DFT results

## amorphous SiO2 of low density, one HCl molecule, at one cell's bottleneck, in a ring of 10 Si and 10 O atoms, centred 2.72 Å from the nearest atom of the undisturbed glass, closest contact H to O 2.35 Å, at the transition state
r2SCAN+rVV10 results
remark: the glass is a bond-switching model
Bader charge of the molecule: 0.00 e
bond length in the molecule: 1.280 Å
largest displacement of an atom of the glass: 0.38 Å
strain energy of the glass: 0.07 eV

## porous OSG (SiCOH) with CH3/Si = 2/3 (Si27C18O45H54 cell), one triplet O2 molecule, most favorable site in one cell, center to nearest glass atom 2.64 Å before insertion, shortest contact after insertion 2.70 Å for O–H, no thermal motion
r2SCAN+rVV10 results
remark: the glass is a bond-switching model; the search can miss sites where the gas takes an electron or reacts
Bader charge of the molecule: -0.02 e
share of the free molecule's spin that stays on it: 0.99
bond length in the molecule: 1.225 Å
largest displacement of an atom of the glass: 0.16 Å
strain energy of the glass: 0.01 eV

## organosilicate glass (SiCOH) with CH2 as a quarter of its bridges (modelled as Si32C16O48H32), one H2 molecule, at one cell's bottleneck, in a ring of 9 Si, 3 C and 6 O atoms, centred 1.06 Å from the nearest atom of the undisturbed glass, closest contact H to H 1.94 Å, at the transition state
r2SCAN+rVV10 results
remark: the glass is a bond-switching model
Bader charge of the molecule: 0.00 e
bond length in the molecule: 0.742 Å
largest displacement of an atom of the glass: 1.47 Å
strain energy of the glass: 0.31 eV